{"formula": "Hf(N(CH3)2)2 adsorbed on Hf/N-terminated HfN(100)", "xc": "optB88-vdW//rev-vdW-DF2", "remark": "the same calculation in rev-vdW-DF2 missed its lab check; the program warned about an electronic state", "formation energy relative to Hf(s), CH4(g), NH3(g) and H2(g) [eV]": 0.92}
{"formula": "reaction Mo(C6H6)(CO)3* + O* → Mo(CO)3* + cyclo[CH(O)CHCHCHCHCH]* on Mo(110)", "xc": "optB88-vdW//rev-vdW-DF2", "remark": "the same calculation in rev-vdW-DF2 missed its lab check; only an estimate, as no saddle converged", "E_act vs. separately adsorbed reactants [eV]": 3.36}